{"formula": "Ca4MnO6", "sg": "R-3c", "xc": "DFT (r2SCAN)", "largest spin moment on one atom [μB]": 2.840}
{"formula": "CsCrGeO₄", "sg": "Pna2₁, orthorhombic", "xc": "DFT (r2SCAN)", "largest spin moment on one atom [μB]": 2.790}
{"formula": "La₂FeAlO₆", "sg": "R3̄, rhombohedral", "case": "(0001) in-plane biaxial strain of +3%", "xc": "r2SCAN+rVV10", "largest spin moment on one atom [μB]": 4.092}
{"formula": "VNbAs2Cl2", "sg": "P2/m", "case": "+3% biaxial strain in the (010) plane, other dimensions held", "xc": "DFT (r2SCAN)", "largest spin moment on one atom [μB]": 1.980}
{"formula": "TlInV₄O₉", "sg": "C2/m, monoclinic", "xc": "PBE+U", "largest spin moment on one atom [μB]": 1.100}
{"formula": "Li₂La₂V₃O₁₀", "sg": "I4/mmm, tetragonal", "xc": "PBE+U", "largest spin moment on one atom [μB]": 1.010}
{"formula": "MnFeW₂O₈", "sg": "C2/m, monoclinic", "xc": "DFT (r2SCAN)", "largest spin moment on one atom [μB]": 4.530}
{"formula": "MnGeSeTe", "sg": "R3m, rhombohedral", "xc": "DFT (PBE)", "remark": "not the ground state", "largest spin moment on one atom [μB]": 4.774}